gas-phase dissociative ionization e⁻ + Zr(OEt)2 → Zr(OEt) + OEt⁺ (rearranged) + 2 e⁻ / ωB97M-V//ωB97X-D3(BJ) (remark: not checked against measurements; a ground state's spin is unsure; spin-contaminated) / Eth (thermochemical, 0 K): 11.11 eV
gas-phase DEA channel Fe(NO)2 + e⁻ → Fe(NO)⁻ + NO / B2GP-PLYP-D3(BJ)//ωB97X-D3(BJ) (remark: not checked against measurements) / Eth (thermochemical, 0 K): 0.83 eV
electron ionization of gaseous CS with loss of a neutral sulfur atom to leave C⁺ + 2e⁻ / ωB97M-V//ωB97X-D3(BJ) (remark: not checked against measurements) / Eth (thermochemical, 0 K): 18.65 eV
gas-phase dissociative electron attachment e⁻ + SiCl3(NMe2) → SiCl2(NMe2)⁻ + Cl / B2GP-PLYP-D3(BJ)//ωB97X-D3(BJ) (remark: not checked against measurements) / Eth (thermochemical, 0 K): 2.46 eV
gas-phase ion-pair formation e⁻ + SiH2(NMe2) → SiH2⁻ + NMe2⁺ + e⁻ / ωB97M-V//ωB97X-D3(BJ) (remark: not checked against measurements; a ground state's spin is unsure; the ion is taken intact, though it has a lower isomer) / Eth (thermochemical, 0 K): 10.70 eV
gas-phase DEA channel V(NH2)4 + e⁻ → V(NH2)3⁻ + NH2 / B2GP-PLYP-D3(BJ)//ωB97X-D3(BJ) (remark: not checked against measurements) / Eth (thermochemical, 0 K): 2.97 eV
gas-phase dissociative electron attachment e⁻ + Ru(CO)3(CNMe) → Ru(CO)3 + CNMe⁻ (as loosely held pieces), CNMe: methyl isocyanide / r2SCAN-D4//ωB97X-D3(BJ) (remark: not checked against measurements) / Eth (thermochemical, 0 K): 2.23 eV
gas-phase ion-pair formation e⁻ + MoMeCl2 → MoCl2⁻ + CH3⁺ + e⁻ / CCSD(T)//ωB97X-D3(BJ) (remark: not checked against measurements) / Eth (thermochemical, 0 K): 9.82 eV
gas-phase dissociative electron attachment e⁻ + HfCpMe3 → HfCpMe2 + CH3⁻ / ωB97M-V//ωB97X-D3(BJ) (remark: not checked against measurements) / Eth (thermochemical, 0 K): 3.37 eV
gas-phase dissociative electron attachment e⁻ + Ga(OEt)2 → Ga(OEt) + OEt⁻ / ωB97M-V//ωB97X-D3(BJ) (remark: not checked against measurements) / Eth (thermochemical, 0 K): -0.16 eV
gas-phase dissociative electron attachment e⁻ + Ru(allyl)2(cod) → Ru(allyl)(cod) + allyl⁻, cod: 1,5-cyclooctadiene / r2SCAN-D4//ωB97X-D3(BJ) (remark: not checked against measurements) / Eth (thermochemical, 0 K): 1.85 eV
dissociative ionization of gaseous PtH by electron impact to give Pt + H⁺ + 2 e⁻ / ωB97M-V//ωB97X-D3(BJ) (remark: not checked against measurements; a ground state's spin is unsure) / Eth (thermochemical, 0 K): 16.88 eV
gas-phase electron-impact dissociative ionization Ag(PH3) + e⁻ → PH3⁺ + Ag + 2e⁻ / CCSD(T)//ωB97X-D3(BJ) (remark: not checked against measurements) / Eth (thermochemical, 0 K): 10.00 eV
the gas-phase ion-pair formation e⁻ + RhMeCl2 → RhMeCl⁺ + Cl⁻ + e⁻ / ωB97M-V//ωB97X-D3(BJ) (remark: not checked against measurements; a ground state's spin is unsure) / Eth (thermochemical, 0 K): 8.05 eV
electron-impact cracking of IrBr(CO)3 gas to IrBr(CO)2⁺ + CO + 2e⁻ / ωB97M-V//ωB97X-D3(BJ) (remark: not checked against measurements) / Eth (thermochemical, 0 K): 10.65 eV
O⁻ + SeO(OH)⁺ ion-pair channel of gas-phase SeO2(OH) under electron impact / B2GP-PLYP-D3(BJ)//ωB97X-D3(BJ) (remark: not checked against measurements) / Eth (thermochemical, 0 K): 9.99 eV
the gas-phase dissociative ionization e⁻ + GeCl2(NCMe) → GeCl(NCMe)⁺ + Cl + 2 e⁻, NCMe: acetonitrile / r2SCAN-D4//ωB97X-D3(BJ) (remark: not checked against measurements) / Eth (thermochemical, 0 K): 10.11 eV
dissociative electron ionisation of an isolated BClBr molecule giving neutral BBr, Cl⁺ and 2 outgoing electrons / PBE0-D3(BJ)//ωB97X-D3(BJ) (remark: not checked against measurements) / Eth (thermochemical, 0 K): 16.82 eV
gas-phase ion-pair formation e⁻ + Si(tBu)Cl2 → Si(tBu)Cl⁺ + Cl⁻ + e⁻ / B2GP-PLYP-D3(BJ)//ωB97X-D3(BJ) (remark: not checked against measurements) / Eth (thermochemical, 0 K): 7.87 eV
the gas-phase ion-pair formation e⁻ + COBr2 → COBr⁺ + Br⁻ + e⁻ / PBE0-D3(BJ)//ωB97X-D3(BJ) (remark: not checked against measurements) / Eth (thermochemical, 0 K): 7.60 eV
gas-phase dissociative ionization e⁻ + Si(OH)(OEt)2 → Si(OEt)2⁺ + OH + 2 e⁻ / B2GP-PLYP-D3(BJ)//ωB97X-D3(BJ) (remark: not checked against measurements) / Eth (thermochemical, 0 K): 11.59 eV
gas-phase dissociative ionization e⁻ + InMe2(OMe) → InMe(OMe) + CH3⁺ + 2 e⁻ / B2GP-PLYP-D3(BJ)//ωB97X-D3(BJ) (remark: not checked against measurements) / Eth (thermochemical, 0 K): 12.32 eV
electron-impact polar dissociation of CdO gas to O⁻ + Cd⁺ / CCSD(T)//ωB97X-D3(BJ) (remark: not checked against measurements; the neutral has a lower form) / Eth (thermochemical, 0 K): 8.19 eV
gas-phase dissociative electron attachment e⁻ + tBuCOOH → (CH3)3CCO2⁻ + H, parent molecule: pivalic acid / B2GP-PLYP-D3(BJ)//ωB97X-D3(BJ) (remark: not checked against measurements) / Eth (thermochemical, 0 K): 1.24 eV
the gas-phase dissociative ionization e⁻ + InH2(AsH3) → InH(AsH3) + H⁺ + 2 e⁻ / CCSD(T)//ωB97X-D3(BJ) (remark: not checked against measurements) / Eth (thermochemical, 0 K): 15.09 eV
dissociative ionization of gas-phase MnO2F by electron impact to give MnOF⁺ + O + 2e⁻ / PBE0-D3(BJ)//ωB97X-D3(BJ) (remark: not checked against measurements; a ground state's spin is unsure) / Eth (thermochemical, 0 K): 13.66 eV
gas-phase ion-pair formation e⁻ + P(NMe2) → P⁻ + NMe2⁺ + e⁻ / B2GP-PLYP-D3(BJ)//ωB97X-D3(BJ) (remark: not checked against measurements; a ground state's spin is unsure; the ion is taken intact, though it has a lower isomer) / Eth (thermochemical, 0 K): 10.93 eV
gas-phase ion-pair process e⁻ + HfCl3(O2CH) → HfCl3⁺ + O2CH⁻ + e⁻ / r2SCAN-D4//ωB97X-D3(BJ) (remark: not checked against measurements) / Eth (thermochemical, 0 K): 9.90 eV
the gas-phase dissociative electron attachment e⁻ + Ru(PhEt) → Ru⁻ + PhEt, PhEt: ethylbenzene / B2GP-PLYP-D3(BJ)//ωB97X-D3(BJ) (remark: not checked against measurements; an atom's spin-orbit lowering may be too small) / Eth (thermochemical, 0 K): 1.28 eV
gas-phase dissociative ionization e⁻ + Zn(iPr)2 → Zn(iPr) + iPr⁺ + 2 e⁻ / ωB97M-V//ωB97X-D3(BJ) (remark: not checked against measurements) / Eth (thermochemical, 0 K): 9.76 eV
gas-phase ion-pair formation e⁻ + SnCl4(SMe2) → SnCl4⁻ + Me2S⁺ + e⁻ / B2GP-PLYP-D3(BJ)//ωB97X-D3(BJ) (remark: not checked against measurements) / Eth (thermochemical, 0 K): 6.62 eV
electron-impact cracking of C4H2 gas to CHCC⁺ + CH + 2e⁻, parent molecule: butadiyne / B2GP-PLYP-D3(BJ)//ωB97X-D3(BJ) (remark: this method's mean absolute error is over its lab check's limit) / Eth (thermochemical, 0 K): 17.94 eV